Simulation summary

gas-phase dissociation CH2FCH2⁺ (rearranged) → CH2FCH⁺ (rearranged) + H, parent molecule: 2-fluoroethyl radical; ωB97M-V//ωB97X-D3(BJ) (remark: not checked against measurements); ΔE of dissociation at 0 K 3.86 eV
gas-phase dissociation SiH3(StBu)⁺ → SiH2(StBu)⁺ + H; ωB97M-V//ωB97X-D3(BJ) (remark: not checked against measurements); ΔE of dissociation at 0 K 1.76 eV
gas-phase reaction B(OH)⁺ → B + OH⁺; ωB97M-V//ωB97X-D3(BJ) (remark: not checked against measurements); ΔE of dissociation at 0 K 10.09 eV
gas-phase dissociation SiH2(iBu)⁺ → SiH2 + iBu⁺ (rearranged); ωB97M-V//ωB97X-D3(BJ) (remark: not checked against measurements); ΔE of dissociation at 0 K 2.25 eV
the gas-phase dissociation InFBr2⁺ → InBr2⁺ + F; ωB97M-V//ωB97X-D3(BJ) (remark: not checked against measurements); ΔE of dissociation at 0 K 1.65 eV
gas-phase dissociation InH2(OEt)⁻ → InH(OEt) + H⁻; ωB97M-V//ωB97X-D3(BJ) (remark: not checked against measurements); ΔE of dissociation at 0 K 2.92 eV
PH<sub>3</sub> elimination from gaseous GaCl<sub>2</sub>(PH<sub>3</sub>)⁺ yielding GaCl<sub>2</sub>⁺; ωB97M-V//ωB97X-D3(BJ) (remark: not checked against measurements); ΔE of dissociation at 0 K 1.81 eV
gas-phase dissociation AlF3(CO)⁺ (in loosely held pieces) → AlF2(CO) + F⁺; ωB97M-V//ωB97X-D3(BJ) (remark: not checked against measurements; DFT may falsely share the charge between the ion's pieces); ΔE of dissociation at 0 K 11.47 eV
the gas-phase dissociation Ti(SiH3)4⁺ (rearranged) → Ti(SiH3)3⁺ (rearranged) + SiH3; ωB97M-V//ωB97X-D3(BJ) (remark: not checked against measurements; unsure, as CCSD(T) disagrees); ΔE of dissociation at 0 K 2.10 eV
gas-phase dissociation CMe4⁺ → tBu⁺ + CH3, parent molecule: neopentane; ωB97M-V//ωB97X-D3(BJ) (remark: not checked against measurements); ΔE of dissociation at 0 K 0.35 eV
the gas-phase dissociation SnH2(CO)⁺ → SnH2 + CO⁺; ωB97M-V//ωB97X-D3(BJ) (remark: not checked against measurements); ΔE of dissociation at 0 K 6.45 eV
gas-phase dissociation RuCpCl(CO)2⁻ → RuCp(CO)2 + Cl⁻; ωB97M-V//ωB97X-D3(BJ) (remark: not checked against measurements); ΔE of dissociation at 0 K 0.87 eV
the gas-phase dissociation Ge(OH)(OtBu)⁺ → Ge(OH) + OtBu⁺ (rearranged); ωB97M-V//ωB97X-D3(BJ) (remark: not checked against measurements); ΔE of dissociation at 0 K 0.81 eV
the gas-phase dissociation Co(CO)(NO)(NCMe)⁻ → Co(NO)(NCMe)⁻ + CO, NCMe: acetonitrile; ωB97M-V//ωB97X-D3(BJ) (remark: not checked against measurements; spin-contaminated; the ion is at best metastable); ΔE of dissociation at 0 K 0.45 eV
the gas-phase dissociation FeBr2(CO)⁻ → FeBr2⁻ + CO; ωB97M-V//ωB97X-D3(BJ) (remark: not checked against measurements); ΔE of dissociation at 0 K 0.67 eV
gas-phase dissociation Hf(OtBu)3⁺ → Hf(OtBu)2 + OtBu⁺ (rearranged); ωB97M-V//ωB97X-D3(BJ) (remark: not checked against measurements); ΔE of dissociation at 0 K 5.12 eV
gas-phase dissociation OCH2CF3⁺ (rearranged) → CF3 + HCHO⁺, parent molecule: 2,2,2-trifluoroethoxyl radical; ωB97M-V//ωB97X-D3(BJ) (remark: not checked against measurements); ΔE of dissociation at 0 K 3.86 eV
gas-phase dissociation AlMe(SMe)⁺ → AlMe⁺ + SMe; ωB97M-V//ωB97X-D3(BJ) (remark: not checked against measurements); ΔE of dissociation at 0 K 3.55 eV
gas-phase dissociation SiMeF2⁺ → SiF2⁺ + CH3; ωB97M-V//ωB97X-D3(BJ) (remark: not checked against measurements); ΔE of dissociation at 0 K 4.90 eV
the gas-phase dissociation HCOCl⁺ → CHCl + O⁺; ωB97M-V//ωB97X-D3(BJ) (remark: not checked against measurements; a ground state's spin is unsure); ΔE of dissociation at 0 K 10.19 eV
gas-phase dissociation SnMe(NMe2)⁺ → SnMe⁺ + NMe2; ωB97M-V//ωB97X-D3(BJ) (remark: not checked against measurements); ΔE of dissociation at 0 K 1.90 eV
CO elimination from gaseous MnCl(CO)<sub>2</sub>⁺ yielding MnCl(CO)⁺; ωB97M-V//ωB97X-D3(BJ) (remark: not checked against measurements); ΔE of dissociation at 0 K 0.81 eV
gas-phase dissociation SnH3(NHtBu)⁺ → SnH3⁺ + NHtBu; ωB97M-V//ωB97X-D3(BJ) (remark: not checked against measurements); ΔE of dissociation at 0 K 2.68 eV
reaction SnHCl⁺(g, rearranged) → SnH⁺(g) + Cl(g); ωB97M-V//ωB97X-D3(BJ) (remark: not checked against measurements); ΔE of dissociation at 0 K 2.63 eV
dissociation of gaseous WHCl<sub>4</sub>⁺ into WCl<sub>4</sub> and H⁺; ωB97M-V//ωB97X-D3(BJ) (remark: not checked against measurements); ΔE of dissociation at 0 K 6.96 eV
gas-phase dissociation nPrSH⁻ (in loosely held pieces) → CH2CH2SH⁻ (as loosely held pieces) + CH3, parent molecule: 1-propanethiol; ωB97M-V//ωB97X-D3(BJ) (remark: not checked against measurements; the ion is at best metastable); ΔE of dissociation at 0 K 1.05 eV
the gas-phase dissociation AuCl3⁺ (rearranged) → AuCl2⁺ + Cl; ωB97M-V//ωB97X-D3(BJ) (remark: not checked against measurements; a ground state's spin is unsure); ΔE of dissociation at 0 K 2.23 eV
SnCl<sub>2</sub>(OCH<sub>2</sub>CF<sub>3</sub>)⁻ + Cl dissociation channel of isolated SnCl<sub>3</sub>(OCH<sub>2</sub>CF<sub>3</sub>)⁻; ωB97M-V//ωB97X-D3(BJ) (remark: not checked against measurements); ΔE of dissociation at 0 K 1.88 eV
dissociation of gaseous ZrCl<sub>4</sub>(NH<sub>3</sub>)⁺ into ZrCl<sub>3</sub>(NH<sub>3</sub>) and Cl⁺; ωB97M-V//ωB97X-D3(BJ) (remark: not checked against measurements); ΔE of dissociation at 0 K 7.70 eV
the gas-phase dissociation SiCpH3⁻ → SiH3⁻ + Cp; ωB97M-V//ωB97X-D3(BJ) (remark: not checked against measurements; the ion is at best metastable); ΔE of dissociation at 0 K 0.94 eV
gas-phase dissociation Rh(thd)(CO)2⁺ → Rh(thd)(CO)⁺ + CO, thd: 2,2,6,6-tetramethyl-3,5-heptanedionato; ωB97M-V//ωB97X-D3(BJ) (remark: not checked against measurements); ΔE of dissociation at 0 K 1.53 eV
gas-phase dissociation NbMe4⁺ → NbMe3⁺ + CH3; ωB97M-V//ωB97X-D3(BJ) (remark: not checked against measurements); ΔE of dissociation at 0 K 3.10 eV